PdMgSr in P2₁/c, no. 14; DFT-r2SCAN; bulk modulus: 45 GPa
ordered Hf₀.₂Zr₀.₈N in I4/m, no. 87; DFT-r2SCAN; bulk modulus: 267 GPa
Lu3Sc in P63/mmc; DFT-r2SCAN; bulk modulus: 50 GPa
melilite-type CoBa₂Ge₂O₇; r2SCAN+U; bulk modulus: 83 GPa
alpha-Mg₃N₂; r2SCAN+rVV10; bulk modulus: 121 GPa
Zn₂SrBa₂P₄ in C2/m, no. 12; DFT-r2SCAN; bulk modulus: 53 GPa
Ir₂Zr₃Dy in Pmc2₁, no. 26; DFT-r2SCAN; bulk modulus: 124 GPa
CaN₆ in Fddd, no. 70; r2SCAN+rVV10; bulk modulus: 55 GPa [experimental value: bulk modulus = 31 GPa]